Computed values

## Ni₅In (space group Cmmm, No. 65), (100)-oriented surface, 7.3 Å film
r2SCAN results
density of states within about 0.2 eV of the Fermi level: 1.013 states/eV per atom
spin polarisation near the Fermi level: -60.88 %
largest spin moment on one atom: 0.803 μB

## Ti₂CrCo (space group P4/mmm, No. 123), (110)-oriented surface, 6.3 Å film
r2SCAN results
remark: doubtful
density of states within about 0.2 eV of the Fermi level: 0.902 states/eV per atom
spin polarisation near the Fermi level: -20.93 %
largest spin moment on one atom: 3.150 μB

## Cr₂CoC (space group Pnma, No. 62), (010)-oriented surface, 9.7 Å film
PBEsol results
density of states within about 0.2 eV of the Fermi level: 1.040 states/eV per atom
spin polarisation near the Fermi level: 18.69 %
largest spin moment on one atom: 1.577 μB

## Ru2GeSn (space group P4/mmm), (110) surface, 4.4 Å film
v2-sregTM results
density of states within about 0.2 eV of the Fermi level: 1.068 states/eV per atom

## YSc₂S₃ (space group P-3m1, No. 164), (10-10)-oriented surface, 9.6 Å film
r2SCAN results
density of states within about 0.2 eV of the Fermi level: 0.570 states/eV per atom

## ScAuAg (space group I4mm), (110) surface, 9.9 Å film
r²SCAN+SOC results
density of states within about 0.2 eV of the Fermi level: 0.575 states/eV per atom

## Mg₃Sc₄Rh (space group P4/mmm, No. 123), (110)-oriented surface, 4.6 Å film
PBEsol results
density of states within about 0.2 eV of the Fermi level: 1.093 states/eV per atom
largest spin moment on one atom: 0.000 μB

## Zr5Ga3, (101) film, about 7 Å thick, with Si for the outermost Ga
r2SCAN results
density of states within about 0.2 eV of the Fermi level: 0.998 states/eV per atom

## Ta2PtPd4 (space group C2/m), (100) surface, 13.3 Å film
SOGGA results
density of states within about 0.2 eV of the Fermi level: 0.594 states/eV per atom

## Ta7Ni6 (space group R-3m), (10-11) surface, 12.5 Å film
HSE06 results
density of states within about 0.2 eV of the Fermi level: 0.685 states/eV per atom

## CrPd₄ (space group I4/m, No. 87), (001)-oriented surface, 3.9 Å film
PBEsol results
remark: not the ground state
density of states within about 0.2 eV of the Fermi level: 1.257 states/eV per atom
spin polarisation near the Fermi level: 63.89 %
largest spin moment on one atom: 3.006 μB

## Ta₁₂Cr (space group R-3m, No. 166), (10-11)-oriented surface, 9.2 Å film
HSE12 results
density of states within about 0.2 eV of the Fermi level: 0.503 states/eV per atom

## Zr₅GaSn₂ (space group I4/mcm, No. 140), (101)-oriented surface, 12.2 Å film
HSE06 results
density of states within about 0.2 eV of the Fermi level: 0.663 states/eV per atom

## TiIrAl2 (space group I-4m2)
rVV10 results
density of states within about 0.2 eV of the Fermi level: 0.467 states/eV per atom
mean Fermi velocity: 4.367 10⁵ m/s

## TiNi₄ (space group I4/m, No. 87), (110)-oriented surface, 15.9 Å film
WC results
density of states within about 0.2 eV of the Fermi level: 1.197 states/eV per atom

## MgPtAgGa (space group F-43m), (110) surface, 11.1 Å film
HISS results
density of states within about 0.2 eV of the Fermi level: 0.260 states/eV per atom